At the GFN1-xTB (tight binding) level, Pb4MgSe4Te in R3m shows a volume of 25.4 A^3/atom. According to r2SCAN meta-GGA, Br1 Cl1 Cu4 P2 in I-4, no. 82 has a volume of 19.2 A^3/atom. At the MACE-MPA-0 (machine-learned potential) level, Nb1 O8 Si3 in Cmmm, no. 65 shows a volume of 9.2 A^3/atom. At the PET-MAD-S 1.6+D3(BJ) (machine-learned potential) level, CIN in R3m shows a volume of 25.3 A^3/atom. According to r2SCAN meta-GGA, Be1 Cd1 Hg1 S3 in P3m1, no. 156 has a volume of 21.8 A^3/atom. At the HSE06 hybrid DFT level, Ag4 S1 Se3 Te4 Y4 in Pm, no. 6 shows a volume of 26.9 A^3/atom. At the DFT (PBEsol) level, Ni1 Te5 in Cmmm, no. 65 shows a volume of 28.1 A^3/atom. At the DFT (PBEsol) level, Cu6ZnO8 in Fm-3m (-0.5% uniaxial strain along [111]) shows a volume of 12.2 A^3/atom.